{"compound": "La2MnSb4", "space_group": "P-4m2", "method": "GGA-PBEsol", "electronic density of states near the Fermi level (within about 0.4 eV) [states/eV per atom]": 0.496, "max. atomic spin moment ms [μ_B]": 3.177}
{"compound": "CdInAlO4", "space_group": "R3m", "method": "MACE-MPA-0 (machine-learned potential)", "lowest optical phonon frequency at Γ (imaginary shown as negative) [cm⁻¹]": 71.95}
{"compound": "Mn3NiF8", "space_group": "P2/m", "method": "GGA-PBEsol", "magnetic moment [μB per atom]": 0.25}
{"compound": "LiBiV4O12", "space_group": "P-1", "system": "at 10 GPa", "method": "r²SCAN", "calculated E_gap [eV]": 1.47}